BaMgGa in P4/nmm, Cd substitutional on Ga (CdGa), 1 of 8 replaced by r2SCAN meta-GGA -> substitution energy 0.3 eV
LaPdAuAg in R3m, neutral Pd vacancy, 32-atom cell by r2SCAN+SOC -> density of states within about 0.4 eV of the Fermi level 0.408 states/eV per atom
IrNi₅ in P6̄2m, (101̄0) facet, 11.3 Å thin film by PBEsol+DMFT -> largest lasting moment of a d shell in the paramagnet 0.546 μB, largest instantaneous moment of a d shell 1.064 μB, mass enhancement of the quasiparticles 1.987
In2SnSiO6 in P31m by HSE06+BSE -> median energy of the optical transitions 6.563 eV
In₂GaPAs₂ in Pm, neutral In antisite on the Ga site (InGa) (next to 3 As and 1 P), 24-atom cell, chemical potentials of the pure elements by DFT (PBEsol) -> formation energy 0.2 eV
In₂Ga₂Se₃Te, neutral vacant Se site (VSe) (site 3 of 3) in a sheet, 32-site supercell by r2SCAN meta-GGA (remark: doubtful) -> electron affinity 4.4 eV
Zr₂PtSi₂Ge in Pmn2₁, (100) facet, 4.0 Å thin film by DFT (PBEsol) -> work function 4.6 eV
Ba2Ca2SbBiS in I4mm, N substituting for S, 1 in 5 by DFT (PBEsol) (remark: doubtful) -> substitution energy 1.8 eV
Zr₃Fe₂Cu in P4/mmm by EAM (force field) -> bulk modulus 132 GPa
BaCaZn in P4/mmm, (110) facet, 8.2 Å thin film by SOGGA -> work function 2.6 eV
Ba8AuN2 in P-1, P substituting for N, 1 in 6 by DFT (PBEsol) (remark: doubtful: the cells may differ in a second way, such as a distortion that only some of them made, so their differences needn't come from the stated change) -> mean distance from the doped site to its 4 nearest neighbours 3.050 Å
CaZn4Al2 in I4/mmm, (101) surface, 4.1 Å film by vdW-DF3-opt2 -> density of states within about 0.2 eV of the Fermi level 0.554 states/eV per atom
TiBi₄ in C2/c by DFT (PBEsol) (remark: doubtful: it relaxed to a cell whose proportions differ from the given one's by over 8%) -> lowest optical phonon at the zone centre (negative if imaginary) 28.42 cm⁻¹
NbMo₃S₂Se₆ in P6̄m2, As substitutional on Se (AsSe) (site 3 of 3), 1 of 18 replaced by rVV10 -> substitution energy 1.3 eV
Ta₃Mo, thin film exposing the (001) face, film thickness ~11 Å, {332}-oriented with respect to the parent cubic axes, Hf in place of the outermost Ta by HSE06 hybrid DFT -> calculated band gap 0.0 eV
Cs₂PbGeBr₆ in I4/mmm by HSE06 hybrid DFT -> lattice constant a 8.150 Å, lattice constant c 11.52 Å